- Rb2TeBr3Cl3 (Cm): r²SCAN+D3(BJ)-ATM (remark: doubtful: it includes the strain energy of another functional's geometry) energy of mixing from Rb2TeBr6 and Rb2TeCl6 in the I4/m structure 5.323 meV/atom